First-principles data

Formula & System & Functional & Remark & abs. face-to-face vacuum-level offset [eV] \\
\hline
free-standing (011) slab of antipolar orthorhombic (Pbca) Hf0.5Zr0.5O2 with 3 cation layers & indices based on a 10.0 × 5.2 × 5.1 Å unit cell, layered Hf/Zr ordering, bare surfaces & r²SCAN on r²SCAN+rVV10 geometries & not checked against measurements; the film left that phase as it relaxed, and what it became depends on the search & 0.02 \\